LDA predicts that Ca/Ti co-doped zinc-blende Al$_{0.67}$Sc$_{0.33}$N (2.08% Ca and 2.08% Ti, as fractions of cation sites) (fully relaxed, single Al$_{30}$Sc$_{16}$TiCaN$_{48}$ SQS) (remark: not checked against measurements) has an a-axis lattice constant of 4.516 Å.
GGA-PBEsol gives layered hexagonal (held flat) AlN with Zn on 16.7% of the cation sites and Zr on 16.7% of the cation sites (clamped to the wurtzite phase's (0001) plane at -2% biaxial strain, one quasi-random Al32Zn8Zr8N48 cell) (remark: not checked against measurements) an a-axis lattice constant of 3.161 Å and a c of 4.775 Å.
LDA gives polar orthorhombic (Pca21) ZrO2 with Y on 6.25% of the cation sites and H on 3.12% of the anion sites (stress-free, one quasi-random Zr30Y2O62H2 cell) (remark: not checked against measurements) an a-axis lattice constant of 5.218 Å, a unit-cell dimension along the b axis of 5.029 Å and a c of 5.051 Å.
r2SCAN+rVV10 predicts that zinc blende GaN with Ca on 25% of the cation sites and Nb on 12.5% of the cation sites (stress-free, one quasi-random Ga30Ca12Nb6N48 cell) (remark: not checked against measurements) has an a-axis lattice constant of 4.713 Å.
r2SCAN+rVV10 gives perovskite-type BaZrO$_3$ with 1 Zr and 1 vacancy, both on the Ba sublattice, per 8 formula units (minimum-energy configuration among those tried, full stress relaxation, space group 25, pseudocubic axes a ≤ b ≤ c) (remark: not checked against measurements) an a-axis lattice constant of 4.109 Å, a length of lattice vector b of 4.147 Å, a lattice constant c of 4.175 Å, a volume per formula unit of 71.16 Å³ and an average inter-octahedral bond angle at the shared anions of 161.9 deg.
r²SCAN predicts that layered h-Zn$_{0.67}$Mg$_{0.33}$O (constrained flat) with 4.17 cat.% Li and charge-compensating oxygen vacancies (2.08% of O sites) (fully relaxed, single Zn$_{30}$Mg$_{16}$Li$_2$O$_{47}$ SQS) (remark: not checked against measurements) has an a-axis lattice constant of 3.455 Å and a c of 4.324 Å.
r2SCAN+rVV10 predicts that rock-salt MgO with 1 Al for Mg and 1 Li for Mg in 16 formula units (lowest arrangement found, stress-free, space group I4/mmm, pseudocubic axes a ≤ b ≤ c) (remark: not checked against measurements) has an a-axis lattice constant of 4.162 Å, a length of lattice vector b of 4.162 Å, a lattice constant c of 4.174 Å and a volume per formula unit of 18.07 Å³.
r²SCAN predicts that sphalerite-type Zn$_{0.67}$Mg$_{0.33}$O with In occupying 12.5% of the cation sublattice and compensating vacancies occupying 6.25% of it (fully relaxed, single Zn$_{23}$Mg$_{16}$In$_6$O$_{48}$ SQS) (remark: not checked against measurements) has an a-axis lattice constant of 4.583 Å.
r2SCAN+rVV10 gives anatase-type TiO$_2$ with Ti-site co-doping by 3 V and 1 Li per 16 formula units (most stable arrangement identified, P1 cell fully relaxed at 0 GPa, ideal anatase axis convention with a ≤ b) (remark: not checked against measurements) an a-axis lattice constant of 3.765 Å, a length of lattice vector b of 3.787 Å, a lattice constant c of 9.403 Å, a volume per formula unit of 33.52 Å³ and a maximum deviation of the cell angles from 90° of 0.5 deg.
LDA gives layered hexagonal (held flat) Al0.75Sc0.25N with Si on 6.25% of the cation sites and compensating vacancies on 2.08% of the cation sites (clamped to the wurtzite phase's (0001) plane at 0% biaxial strain, one quasi-random Al32Sc12Si3N48 cell) (remark: not checked against measurements) an a-axis lattice constant of 3.194 Å and a c of 4.421 Å.
GGA-PBEsol gives Bi/Sc co-doped BaTiO$_3$ perovskite (1 Bi replacing Ba and 1 Sc replacing Ti per 8 f.u.) (single quasirandom supercell, fully relaxed at zero pressure, R3m phase, pseudocubic lattice parameters a ≤ b ≤ c) (remark: not checked against measurements) an a-axis lattice constant of 4.006 Å, a length of lattice vector b of 4.006 Å, a lattice constant c of 4.006 Å, a volume per formula unit of 64.30 Å³, an average inter-octahedral bond angle at the shared anions of 171.0 deg and a maximum deviation of the cell angles from 90° of 0.3 deg.
GGA-PBEsol predicts that polar orthorhombic (Pca21) Hf$_{0.5}$Zr$_{0.5}$O$_2$ with Sc on 12.5% of the cation sites and W on 6.25% of the cation sites (fully relaxed, single Hf$_{13}$Zr$_{13}$Sc$_4$W$_2$O$_{64}$ SQS) (remark: not checked against measurements) has an a-axis lattice constant of 5.239 Å, a unit-cell dimension along the b axis of 5.017 Å and a c of 5.045 Å.